DFT-r2SCAN gives NASICON-type NaZr2(PO4)3 a quadrupole coupling size (Zr) of 5.38 MHz, a highest NQR line (Zr) of 1.61 MHz, a field gradient Vzz (P) of 0.54 ×10²¹ V/m² and a field gradient's asymmetry (P) of 0.00. DFT-r2SCAN predicts that PbYCuSe2S (Cmcm) has a quadrupole coupling size (Cu) of 1.34 MHz, a highest NQR line (Cu) of 0.741 MHz, a field gradient Vzz (Se) of 5.36 ×10²¹ V/m², a field gradient's asymmetry (Se) of 0.82, a field gradient Vzz (S) of -5.84 ×10²¹ V/m² and a field gradient's asymmetry (S) of 0.74. DFT-r2SCAN gives Ba8InGa2 (C2/m) a quadrupole coupling size (Ga) of 16.5 MHz and a highest NQR line (Ga) of 8.86 MHz. DFT-r2SCAN predicts that Sr2CdO2Br2 (C2/m) has a quadrupole coupling size (Br) of 24.5 MHz and a highest NQR line (Br) of 13.3 MHz. r2SCAN+rVV10 gives KBaI3 (Cmcm) a quadrupole coupling size (Ba) of 8.92 MHz and a highest NQR line (Ba) of 4.88 MHz. r2SCAN+rVV10 gives BaLaBi2S6 (P2_1/c) a quadrupole coupling size (La) of 26.6 MHz and a highest NQR line (La) of 5.24 MHz. r2SCAN+rVV10 predicts that C17H14ClFN2O (P-1) has a quadrupole coupling size (Cl) of 67.4 MHz, a highest NQR line (Cl) of 33.8 MHz, a field gradient Vzz (F) of 27.2 ×10²¹ V/m² and a field gradient's asymmetry (F) of 0.20. DFT-r2SCAN gives collinsite (Ca2Mg(PO4)2·2H2O) a quadrupole coupling size (Mg) of 8.04 MHz, a highest NQR line (Mg) of 2.35 MHz, a field gradient Vzz (P) of -1.85 ×10²¹ V/m² and a field gradient's asymmetry (P) of 0.45. DFT-r2SCAN predicts that Li3Cu4F12 (Im-3) has a quadrupole coupling size (Cu) of 3.21 MHz, a highest NQR line (Cu) of 1.61 MHz, a field gradient Vzz (F) of 12.5 ×10²¹ V/m² and a field gradient's asymmetry (F) of 0.41. DFT-r2SCAN gives Ba2LaSbO6 (C2/m) a quadrupole coupling size (La) of 13.6 MHz, a highest NQR line (La) of 2.74 MHz, a field gradient Vzz (Sb) of -0.28 ×10²¹ V/m², a field gradient's asymmetry (Sb) of 0.73, a quadrupole coupling size (Sb) of 3.62 MHz and a highest NQR line (Sb) of 1.00 MHz. r2SCAN+rVV10 predicts that Cs2Rb5O2Cl3 (I4/mmm) has a quadrupole coupling size (O) of 0.0038 MHz and a highest NQR line (O) of 0.0011 MHz. DFT-r2SCAN predicts that SrCu2OSe (Cmcm) has a quadrupole coupling size (Cu) of 22.1 MHz, a highest NQR line (Cu) of 11.2 MHz, a field gradient Vzz (O) of 8.17 ×10²¹ V/m², a field gradient's asymmetry (O) of 0.18, a quadrupole coupling size (O) of 5.06 MHz and a highest NQR line (O) of 1.51 MHz. r2SCAN+rVV10 gives CsK2Ag3P2 (R-3m) a quadrupole coupling size (K) of 0.525 MHz, a highest NQR line (K) of 0.262 MHz, a field gradient Vzz (Ag) of -21.1 ×10²¹ V/m², a field gradient's asymmetry (Ag) of 0.06, a field gradient Vzz (P) of 1.04 ×10²¹ V/m² and a field gradient's asymmetry (P) of 0.00. DFT-r2SCAN gives La12Ni6Ag (Im-3) a quadrupole coupling size (Ni) of 26.0 MHz, a highest NQR line (Ni) of 13.5 MHz and a field gradient Vzz (Ag) of 0.00 ×10²¹ V/m². DFT-r2SCAN predicts that Ti2Ta3Nb2 (C2/m) has a quadrupole coupling size (Nb) of 13.3 MHz and a highest NQR line (Nb) of 2.14 MHz. DFT-r2SCAN gives Pd2Au8Zn (C2/m) a quadrupole coupling size (Zn) of 0.992 MHz and a highest NQR line (Zn) of 0.283 MHz. DFT-r2SCAN predicts that La2Pd2Pt6Sb (Amm2) has a quadrupole coupling size (Pd) of 98.1 MHz, a highest NQR line (Pd) of 27.2 MHz, a field gradient Vzz (Sb) of 4.76 ×10²¹ V/m², a field gradient's asymmetry (Sb) of 0.46, a quadrupole coupling size (Sb) of 62.4 MHz and a highest NQR line (Sb) of 18.0 MHz. DFT-r2SCAN predicts that CaFeNiGe2 (I-4m2) has a quadrupole coupling size (Ge) of 35.1 MHz and a highest NQR line (Ge) of 5.69 MHz. r2SCAN+rVV10 predicts that CsAu3S2 (P-3m1) has a quadrupole coupling size (S) of 0.148 MHz and a highest NQR line (S) of 0.074 MHz. DFT-r2SCAN predicts that La2Ni4CuGe3 (P-4m2) has a quadrupole coupling size (Cu) of 20.5 MHz and a highest NQR line (Cu) of 10.3 MHz. DFT-r2SCAN gives CaLaCo4Si2 (P-6m2) a quadrupole coupling size (La) of 98.9 MHz, a highest NQR line (La) of 21.2 MHz, a field gradient Vzz (Si) of 5.35 ×10²¹ V/m² and a field gradient's asymmetry (Si) of 0.00. r2SCAN+rVV10 predicts that C11H11ClN2O6S (P-1) has a quadrupole coupling size (Cl) of 1.86 MHz and a highest NQR line (Cl) of 0.932 MHz. DFT-r2SCAN gives LaPd9In2 (P4/mmm) a quadrupole coupling size (In) of 20.5 MHz and a highest NQR line (In) of 3.42 MHz. DFT-r2SCAN predicts that CsCrOsO6 (P312) has a quadrupole coupling size (Cr) of 1.52 MHz, a highest NQR line (Cr) of 0.826 MHz, a field gradient Vzz (O) of 3.85 ×10²¹ V/m², a field gradient's asymmetry (O) of 0.30, a quadrupole coupling size (O) of 2.39 MHz and a highest NQR line (O) of 0.703 MHz. DFT-r2SCAN gives Y3CoNi (C2/m) a quadrupole coupling size (Ni) of 15.5 MHz and a highest NQR line (Ni) of 7.77 MHz. r2SCAN+rVV10 gives HfHSeI (R3m) a quadrupole coupling size (I) of 225 MHz and a highest NQR line (I) of 67.5 MHz. r2SCAN+U gives CaVO3 (C2/c) a quadrupole coupling size (V) of 4.17 MHz and a highest NQR line (V) of 0.867 MHz. DFT-r2SCAN predicts that In5GaBi (P4/mmm) has a quadrupole coupling size (Bi) of 15.6 MHz and a highest NQR line (Bi) of 2.59 MHz. DFT-r2SCAN gives SrMgAu4Zn2 (R-3m) a quadrupole coupling size (Mg) of 1.09 MHz, a highest NQR line (Mg) of 0.326 MHz, a field gradient Vzz (Zn) of 4.40 ×10²¹ V/m², a field gradient's asymmetry (Zn) of 0.00, a quadrupole coupling size (Zn) of 13.0 MHz and a highest NQR line (Zn) of 3.89 MHz. DFT-r2SCAN gives Sr2PdIn6 (P-3m1) a quadrupole coupling size (In) of 114 MHz and a highest NQR line (In) of 18.5 MHz. DFT-r2SCAN gives Zr4TiNi (P4/mcc) a quadrupole coupling size (Ti) of 27.4 MHz, a highest NQR line (Ti) of 5.87 MHz, a field gradient Vzz (Ni) of 2.44 ×10²¹ V/m², a field gradient's asymmetry (Ni) of 0.00, a quadrupole coupling size (Ni) of 9.56 MHz and a highest NQR line (Ni) of 4.78 MHz. DFT-r2SCAN gives BiInAl2S6 (C2/c) a quadrupole coupling size (In) of 211 MHz, a highest NQR line (In) of 34.9 MHz, a field gradient Vzz (Al) of -0.42 ×10²¹ V/m², a field gradient's asymmetry (Al) of 0.95, a quadrupole coupling size (Al) of 1.50 MHz and a highest NQR line (Al) of 0.399 MHz.